unsupported (11-20) nanosheet of 10 cation layers taken from the wurtzite polymorph of AlN (P6_3mc), after adsorption of 3 HF per 27 Å² on each of the two surfaces
functional: one-shot HSE06 on r2SCAN+rVV10 orbitals and geometries
remark: not checked against measurements; sensitive to the arrangement of H; the k-mesh can miss a band edge
ionisation potential averaged over the two faces: 7.76 eV
electron affinity averaged over both surfaces: 1.92 eV
calculated E_gap (counting any surface states): 5.85 eV

gaseous Ru(CO)4(PEt3)
functional: PBE0-D3(BJ)
molecular dipole moment: 5.70 D
energy of the highest occupied molecular orbital: -6.16 eV
calculated ΔE_HOMO-LUMO: 5.49 eV
ZPVE: 616.6 kJ/mol
standard molar entropy S°_m(298 K): 626 J/(mol K)
harmonic IR peak position of the most intense band: 2044 cm^-1

C-type yttrium sesquioxide, oxygen monovacancy, charge -1, spin 1/2, about C1 symmetry, nucleus: Y with 6 O at 2.25 to 2.34 Å, 3.85 Å from the atom with the most spin
functional: r2SCAN on HSE06 geometries
remark: hardly checked against measurements for such a metal; the orbital term is left out, and may be large; the isotropic part lacks core polarization
isotropic HFCC of ⁸⁹Y: -9.66 MHz
⁸⁹Y dipolar hyperfine coupling constant T (A∥ = A_iso + 2T): -0.78 MHz

PH3 adsorbed on Rh(111)
functional: detailed balance with unit sticking on r2SCAN+rVV10//rev-vdW-DF2
remark: the same calculation in rev-vdW-DF2 missed its lab check on binding energies; the slab's lower magnetic state isn't used
desorption rate constant at 200 °C, log10(k/s⁻¹): -4.3
desorption rate constant at 300 °C, log10(k/s⁻¹): -1.0
desorption rate constant at 400 °C, log10(k/s⁻¹): 1.4

La3Ta2N6 in I4/mmm, cell and coordinates from the r²SCAN meta-GGA
functional: HSE06
ρ₀λ product along a (constant mean free path approximation): 27.0 ×10⁻¹⁶ Ω m²
ρλ along the c axis at constant λ: 4110 ×10⁻¹⁶ Ω m²
resistivity scaling figure of merit ρλ (constant-λ approximation, from orientation-averaged σ): 40.4 ×10⁻¹⁶ Ω m²

chlorinated rutile TiO2(110), with 2.6 terminal Cl and 2.6 bridging Cl per nm², surface O atom (bonded to 3 Ti; 2.4 Å below the surface's top heavy atom; one of 12 alike)
functional: HSE06 ΔSCF on r2SCAN+rVV10 geometries
remark: its lab check passed, but had no case like this
oxygen 1s ionisation energy referred to the vacuum level and calibrated against one measured line: 536.67 eV
ΔE_B(O 1s) relative to the substrate line: 0.00 eV

short-circuited Ir/BaTiO3/Ir heterostructure (tetragonal P4mm film, all layers (001)-oriented), 16 cation planes thick, ending in TiO2 below and BaO above, fcc Ir strained to fit the film, abrupt single-domain model, polarized away from the top interface
functional: PBEsol on r2SCAN+rVV10 geometries
remark: not checked against measurements; carriers spilled into the film in r2SCAN+rVV10, so barriers and fields reflect a pinned band edge, not the interface
out-of-plane electric field E_z inside the film (negative if antiparallel to P): -0.5 MV/cm

Al3Ti in I4/mmm, Mg on Al's site, the 2b Al site, D022 structure
functional: r2SCAN
remark: not checked against measurements
relative formation energy of Mg (most stable site = 0) under extreme Al-rich conditions, at which a native defect forms at no energy cost: 1.28 eV
relative formation energy of Mg (most stable site = 0) under extreme Ti-rich conditions, at which a native defect forms at no energy cost: 0.00 eV
relative formation energy of Mg (most stable site = 0) at chemical potentials midway between the two limits: 0.00 eV

non-crystalline HfO2 with 6.7 surface OH groups per square nanometer, reaction MoCl5 → MoCl4* + Cl* at a full inhibitor layer of 3-hexyne (bound by hexyne + H* → C6H11*; 2.5 per nm²), 10 Pa gas pressure, 1.19 nm² cell
functional: transition-state theory on r2SCAN+rVV10
remark: not checked against measurements; an unconfirmed saddle; in the adsorbed product the ligand only bridges to the surface; includes a rearrangement of the surface; one patch of a glass that a learned potential made; the adsorbed precursor is ionized, so this holds only at about one per cell; the product can fall back, so it assumes a further step that takes 1 s; with estimated vibrations
common logarithm of the net per-site reaction rate in s⁻¹ at 250 °C, competition from other reactions ignored: -0.6
common logarithm of the net per-site reaction rate in s⁻¹ at 400 °C, competition from other reactions ignored: -1.0
common logarithm of the net per-site reaction rate in s⁻¹ at 550 °C, competition from other reactions ignored: -2.7

the reaction Si3H8* + Cl* → SiH3SiH2SiH2* + HCl* on Si-terminated TaSi2(10-12)
functional: harmonic transition-state theory on r2SCAN+rVV10//rev-vdW-DF2
remark: the same calculation in rev-vdW-DF2 missed its lab check on barriers; only an estimate, as no saddle converged
log10 of the forward rate constant in site⁻¹ s⁻¹ at 200 °C and unit coverages: 8.0
log10 of the forward rate constant in site⁻¹ s⁻¹ at 300 °C and unit coverages: 8.6
log10 of the forward rate constant in site⁻¹ s⁻¹ at 400 °C and unit coverages: 9.1
log10 of the reverse rate constant in s⁻¹ at 300 °C, per site at unit coverages: 12.4

a free-standing (010) film of 6 cation layers cut from monoclinic (P21/c) ZrO2, with 2 × (O replaced by 2 F) on each face per 27 Å² cell
functional: one-shot HSE06 on r2SCAN+rVV10 orbitals and geometries
remark: not checked against measurements
surface energy per unit area (mean of both faces, relative to the crystal and free HF and H2O at 0 K): -1.09 J m-2
energy measured from bulk monoclinic (P21/c) and reservoirs of free HF and H2O at 0 K: -303.2 meV per cation
E_sub per substitution of 2 F for one O on the pristine slab, using HF and producing H2O (negative when energetically favoured): -1.993 eV
IP − IP_bare (each from the bulk valence band edge and averaged over both faces): 0.96 eV

single Ag atom on freestanding 1T-ZrS2 monolayer with one S vacancy in the top S layer, adsorption site on approach from below
functional: r2SCAN+rVV10
remark: the spin state depends on the k-mesh
atomic moment of silver by Hirshfeld analysis: 0.00 μ_B
total magnetisation: 1 μ_B

the gas-phase reaction In(allyl) → In + allyl
functional: a collision-limit estimate on PBE0-D3(BJ)
remark: not checked against measurements; spin-orbit coupling is treated only roughly
log10 of the upper limit to the high-pressure-limit rate constant (s⁻¹) at 200 °C: -3.8
log10 of the upper limit to the high-pressure-limit rate constant (s⁻¹) at 300 °C: -0.4
log10 of the upper limit to the high-pressure-limit rate constant (s⁻¹) at 400 °C: 2.0

the reactant complex of the gas-phase addition MoO2(acac)2 + HCl → MoO(acac)2(OH)Cl, singlet; acac: acetylacetonate
functional: PBE0-D3(BJ)//ωB97X-D3(BJ)
remark: not checked against measurements
enthalpy minus the summed enthalpies of the isolated reactants, all at 298 K: -34.2 kJ/mol

substitutional In at the Mo site 4.1 Å below the Si-terminated Mo3Si(110) surface
functional: BEEF-vdW on rescaled rev-vdW-DF2 geometries
remark: the same calculation in rev-vdW-DF2 missed its lab check on pure metals
substitution energy of In for Mo (In referenced to gas-phase InH3 minus 3/2 H2, Mo to solid Mo): 0.94 eV

splitting of an adsorbed C2H6 molecule into 2 CH3 adspecies on Cu(111)
functional: optB88-vdW//rev-vdW-DF2
remark: not checked against measurements
surface reaction energy ΔE, each adsorbate in its own cell: 1.27 eV